DFT results

We ran PBEsol+DMFT on the (100) surface of Ti4FeNi (Cmmm) (8.4 Å film) and found that its largest lasting moment of a d shell in the paramagnet is 0.284 μB, its largest instantaneous moment of a d shell is 1.775 μB and its mass enhancement of the quasiparticles is 1.269.